First-principles data

Q: What does r2SCAN give for Ta15SnGeC14 (P21/m)?
A: The elongation of the Wulff shape is 1.17, the ECS flatness is 14.45, the Wulff area fraction of the main facet family is 89 %, the average surface energy of the equilibrium crystal shape is 0.39 J m-2 and the ECS sphericity is 0.34.

Task: estimate the r2SCAN+rVV10 result for (SF6)(F2) (C2/c).
Answer: volume 12 Å3/atom

Task: estimate the r2SCAN result for beta-Nb2C.
Answer: elongation of the Wulff shape 1.03, ECS flatness 1, Wulff area fraction of the main facet family 40 %, average surface energy of the equilibrium crystal shape 2.85 J m-2, E_f of a 5 nm nanoparticle -0.257 eV/atom and ECS sphericity 0.95

Task: estimate the HSE06 result for antifluorite Rb2Te (Fm-3m).
Answer: calculated energy gap 2.7 eV
In experiments on Rb2Te (phase not stated), the band gap is 3.3 eV.

Task: estimate the r2SCAN+rVV10 result for lithium aluminum telluride (LiAlTe2) (Pna2_1).
Answer: volume 30 Å3/atom

Q: What does r2SCAN+U give for yttrium copper oxide (YCuO2) (C2/m)?
A: The net spin moment is 0.0 Bohr magnetons per atom.

Q: What does r2SCAN+D4 give for Lu3SeS (P4/nmm) (remark: the magnetic order is undecided)?
A: The net spin moment is 0.1 Bohr magnetons per atom.

Task: estimate the PBEsol result for Ga3Sc2Y3O12 garnet.
Answer: modulus of elasticity in shear 78 GPa and Young's modulus (Y) 201 GPa
In experiments on Ga3Sc2Y3O12 (garnet, Ia-3d), the Young's modulus is 218 GPa (single crystal, Nd,Cr-doped laser crystal).

Q: What does r2SCAN+U+rVV10 give for FeAs2O4 (110) (P4_2/mbc)?
A: The ionization potential (IP) is 5.8 eV.

Q: What does r2SCAN+rVV10 give for sodium barium bismuth telluride (NaBa7Bi3Te3) (R3)?
A: The modulus of elasticity in shear is 16 GPa and the Young's modulus (Y) is 40 GPa.

Q: What does r2SCAN give for strontium yttrium palladium boride (SrYPd6B) (F-43m)?
A: The net spin moment is 0.0 Bohr magnetons per atom.

Q: What does r2SCAN give for the (112) surface of Ta3Re2 (I4/mmm)?
A: The E_vac − EF is 4.1 eV.